1. amorphous InGaZnO4 with a low mass density of 5.53 g cm⁻³, O atom (bonded to 1 In, 2 Ga and 1 Zn; 2.62 Å from the defect) at interstitial H (charge -1; as H on metal; nearest metals Zn at 1.8 Å, In at 1.9 Å, Ga at 2.6 Å, Zn at 2.7 Å and Ga at 3.4 Å): HSE06 on r2SCAN geometries (remark: such values missed their lab check; a learned potential made the glass; usually not the lowest form at this charge; the sign means little, as η is near 1) oxygen-17 quadrupolar coupling C_Q -2.85 MHz